Computed values

CH3CH(CH3)OH(ads) → CH3C(CH3)OH(ads) + H(ads) on Ru(0001) at a CH3 precoverage of 5.9 nm⁻², 1.02 nm² cell by harmonic transition-state theory on rev-vdW-DF2 (remark: this method missed its lab check on clean surfaces' barriers; may be too fast, as any rise to the separated fragments isn't counted) -> log10 of the forward rate constant in s⁻¹ at 200 °C -0.1, log10 of the forward rate constant in s⁻¹ at 300 °C 1.9, log10 of the forward rate constant in s⁻¹ at 400 °C 3.4, log10 γ (reaction probability per gas-phase collision with the surface, no blocking by the layer, 300 °C) -10.0
the reaction CHCHCCH(O)CH2CH2CCH* → CHCHCCH(O)CH2CH2CC* + H* on Rh(100) by harmonic transition-state theory on r2SCAN+rVV10//rev-vdW-DF2 (remark: the same calculation in rev-vdW-DF2 missed its lab check on barriers) -> log10 of the forward rate constant in s⁻¹ at 200 °C 7.4, log10 of the forward rate constant in s⁻¹ at 300 °C 8.5, log10 of the forward rate constant in s⁻¹ at 400 °C 9.3, log10(k_rev/s⁻¹) at 300 °C, per site at unit coverages 5.9
Ir(CH2CHCH2)3(ads) → Ir(CH2CHCH2)2(CH2CHCH)(ads) + H(ads) on Ir(211) at a CO precoverage of 7.7 nm⁻², 1.82 nm² cell by harmonic transition-state theory on r2SCAN+rVV10//rev-vdW-DF2 (remark: the same calculation in rev-vdW-DF2 missed its lab check on clean surfaces' barriers; may be too fast, as any rise to the separated fragments isn't counted) -> log10 of the forward rate constant in s⁻¹ at 200 °C 6.3, log10 of the forward rate constant in s⁻¹ at 300 °C 7.4, log10 of the forward rate constant in s⁻¹ at 400 °C 8.2
elementary step N2O* → N2* + O* on O-covered Mo(110) with 10.7 preadsorbed O atoms per nm², 1.12 nm² cell by harmonic transition-state theory on r2SCAN+rVV10//rev-vdW-DF2 (remark: the same calculation in rev-vdW-DF2 missed its lab check on clean surfaces' barriers; the layer rearranges into a higher form than its reference, and a lower one may exist; an adsorbed state may be short-lived; it may split as it lands; the layer has a lower arrangement that the search missed) -> log10 of the forward rate constant in s⁻¹ at 200 °C 11.6, log10 of the forward rate constant in s⁻¹ at 300 °C 11.9, log10 of the forward rate constant in s⁻¹ at 400 °C 12.1